Calculated properties

bare Cu(111), reaction [C4H9S]* + AlEt3 → Et* + [C4H9S]AlEt2 (AlEt3 = triethylaluminium) at a full inhibitor layer of butanethiol (bound by BuSH → C4H9S* + ½ H2; 6.1 per nm²), 1.48 nm² cell; r2SCAN+rVV10 (remark: a surface atom is drawn up, over an unknown barrier; an inhibitor lifts off the surface, over an unknown barrier; an unconfirmed saddle); reacting Al-S distance at the transition state 2.26 Å; reacting Al-C distance at the transition state 2.32 Å; reacting C-Cu distance at the transition state 2.15 Å
(110) face of silicon in which every outermost atom carries one hydrogen atom, reaction Si-H* + Hf(NEtMe)4 → Si-Hf(NEtMe)3* + HNEtMe (Hf(NEtMe)4 = tetrakis(ethylmethylamido)hafnium), 10 Pa gas pressure, 1.25 nm² cell; transition-state theory on rev-vdW-DF2//r2SCAN+rVV10 (remark: this method missed its lab check on sticking probabilities; a higher saddle may lie on the way; crowded by its periodic images); log10 of the net rate per site in s⁻¹, ignoring competing reactions (150 °C) -3.5; log10 of the net rate per site in s⁻¹, ignoring competing reactions (250 °C) -3.4; log10 of the net rate per site in s⁻¹, ignoring competing reactions (350 °C) -3.3; log10 of the net rate per site in s⁻¹, ignoring competing reactions (450 °C) -3.2
wurtzite CoO(0001) with 5.7 bridging OH per nm² (a model of cobalt's native oxide) versus amorphous SiO2 with 4.1 OH per nm², initial uptake of bis(acetylacetonato)dicarbonylruthenium with no inhibitor, precursor at 10 Pa; transition-state theory on optB88-vdW//r2SCAN+rVV10 (no better than guessing on published processes) (remark: r2SCAN+rVV10 missed its lab check on sticking probabilities; first steps on ideal surfaces, not a film's selectivity; one patch of a glass that a learned potential made; the limits are for a further step that takes 1 s or no time; the slab has a lower form; this approach missed its lab check on selectivity; this method nearly closes the oxide's gap; uptake on SiO2 is rough; uptake on oxidised Co may be too low); lower limit of log10 of the uptake rate on oxidised Co over that on SiO2 (150 °C) -4.8; lower limit of log10 of the uptake rate on oxidised Co over that on SiO2 (250 °C) 2.7; lower limit of log10 of the uptake rate on oxidised Co over that on SiO2 (350 °C) -0.4; upper limit of log10 of the uptake rate on oxidised Co over that on SiO2 (150 °C) 2.8; upper limit of log10 of the uptake rate on oxidised Co over that on SiO2 (250 °C) 4.7; upper limit of log10 of the uptake rate on oxidised Co over that on SiO2 (350 °C) 3.4
a-WO3 with 4.1 OH/nm² (W native oxide model), reaction O-[C5H13O2Si]* + MoO2Cl2 → O-MoOCl2(O[C5H13O2Si])* at a full inhibitor layer of trimethoxy(propyl)silane (bound by Si(nPr)(OMe)3 + H* → SiC5H13O2* + CH4O; 2.0 per nm²), less one molecule per cell,, 10 Pa gas pressure, 1.46 nm² cell; transition-state theory on HSE06-D3(BJ)//r2SCAN+rVV10 (remark: not checked against measurements; from a constrained structure, not a true saddle; one patch of a glass that a learned potential made; with estimated vibrations); log10 of the rate constant of the reaction from the adsorbed state in s⁻¹ (400 °C) -0.8
amorphous MoO3 slab with a surface OH density of 4.1 per nm², modeling the native oxide on molybdenum, MoCl5 adsorbed on a full inhibitor layer of pyridine (bound by pyridine → C5H4N* + H*; 2.0 per nm²), 10 Pa gas pressure, 1.46 nm² cell; transition-state theory on optB88-vdW//r2SCAN+rVV10 (remark: not checked against measurements; its electronic state is in doubt; one patch of a glass that a learned potential made; with estimated vibrations); log10 of the equilibrium fractional coverage by the intact molecule, ignoring reactions (400 °C) 0.0
a-Al2O3 with an OH site density of 7.2 sites/nm², reaction [C8H17O3P]H* + MoCl5 → [C8H17O3P]MoCl4* + HCl at a full inhibitor layer of octylphosphonic acid (bound by OctPO3H2 → OctPO3H2*; 4.5 per nm²), less one molecule per cell,, 10 Pa gas pressure, 1.11 nm² cell; transition-state theory on r2SCAN+rVV10 (remark: not checked against measurements; from a constrained structure, not a true saddle; one patch of a glass that a learned potential made; the products lie above the transition state; the reference layer relaxed to a lower form; the slab has a lower form; with estimated vibrations); Arrhenius activation energy of the reaction from the adsorbed state (400 °C) 0.18 eV; log10 of the prefactor of the reaction from the adsorbed state in s⁻¹ (400 °C) 10.3; log10 of the rate constant of the reaction from the adsorbed state in s⁻¹ (400 °C) 9.0; log10 of the reaction probability per collision (400 °C) -0.8
hydroxylated monoclinic ZrO2(-111), with 4.5 bridging OH per nm², carrying the product of O-H* + Ru(dmpd)2 → O-Ru(dmpd)* + Hdmpd, H2 adsorbed, 1.33 nm² periodic slab model; rev-vdW-DF2//r2SCAN+rVV10 (remark: not checked against measurements; includes a rearrangement of the surface; the precursor's own reaction is doubtful); molecular adsorption energy (negative if bound) -0.34 eV
pristine TiN(100), reaction [C6H6N]* + ZnEt2 → Et* + [C6H6N]ZnEt (ZnEt2 = diethylzinc) at a full inhibitor layer of aniline (bound by aniline → C6H6N* + ½ H2; 4.5 per nm²), 10 Pa gas pressure, 1.78 nm² cell; transition-state theory on r2SCAN+rVV10 (remark: not checked against measurements; from a constrained structure, not a true saddle; with estimated vibrations); Arrhenius activation energy of the reaction from the adsorbed state (250 °C) 1.88 eV; log10 of the prefactor of the reaction from the adsorbed state in s⁻¹ (250 °C) 13.3; log10 of the rate constant of the reaction from the adsorbed state in s⁻¹ (250 °C) -4.7; log10 of the reverse rate constant in s⁻¹ (250 °C) 12.6; log10 of the reaction probability per collision (250 °C) -18.0
Cu2O(100) with 5.6 bridging OH per nm² (a model of copper's native oxide), reaction O-H* + MoO2(acac)2 → O-MoO2(acac)* + Hacac (MoO2(acac)2 = bis(acetylacetonato)dioxomolybdenum), 1.43 nm² cell; HSE06-D3(BJ)//r2SCAN+rVV10 (remark: r2SCAN+rVV10 missed its lab check on barriers; a lower path may exist; crowded by its periodic images; its electronic state is in doubt; the saddle covers only part of the step); activation barrier (from the adsorbed state) 0.30 eV
disordered RuO2 layer on Ru(0001), with 3.8 OH per nm² (a model of ruthenium's native oxide), reaction [C4H10O3P]H* + Ru(EtCp)2 → [C4H10O3P]Ru(EtCp)* + EtCpH (Ru(EtCp)2 = bis(ethylcyclopentadienyl)ruthenium) at a full inhibitor layer of butylphosphonic acid (bound by BuPO3H2 + OH* → PC4H10O3* + H2O; 3.8 per nm²), 1.57 nm² cell, gas at 10 Pa; transition-state theory on r2SCAN+rVV10 (remark: not checked against measurements; a spectator ligand has slipped on or left its metal; from a constrained structure, not a true saddle; one patch of a glass that a learned potential made; with estimated vibrations); log10 of the net rate per site in s⁻¹, ignoring competing reactions (150 °C) -23.1; log10 of the net rate per site in s⁻¹, ignoring competing reactions (250 °C) -18.8; log10 of the net rate per site in s⁻¹, ignoring competing reactions (350 °C) -15.9
a-HfO2 with an OH site density of 6.7 sites/nm², HfCl4 adsorbed on a full inhibitor layer of butyl(dimethylamino)dimethylsilane (bound by SiMe2(nBu)(NMe2) + H* → SiC6H15* + C2H7N; 2.5 per nm²), less one molecule per cell,, 1.19 nm² periodic slab model; transition-state theory on optB88-vdW//r2SCAN+rVV10 (remark: not checked against measurements; one patch of a glass that a learned potential made; with estimated vibrations); Arrhenius activation energy of molecular desorption (250 °C) 1.62 eV; log10 of the rate constant of molecular desorption in s⁻¹ (150 °C) -1.8; log10 of the rate constant of molecular desorption in s⁻¹ (250 °C) 2.0; log10 of the rate constant of molecular desorption in s⁻¹ (350 °C) 4.4
4H-SiC(0001), with one H on each top Si atom, reaction Si-H* + Hf(MeCp)2Me(OMe) → Si-Me* + HfH(MeCp)2(OMe) (Hf(MeCp)2Me(OMe) = methoxo(methyl)bis(methylcyclopentadienyl)hafnium), 0.98 nm² cell, gas at 10 Pa; transition-state theory on rev-vdW-DF2//r2SCAN+rVV10 (remark: this method missed its lab check on sticking probabilities; a lower path may exist; on the hexagonally stacked one of this polytype's two terraces; with estimated vibrations); log10 of the rate constant of the reaction from the adsorbed state in s⁻¹ (250 °C) -14.3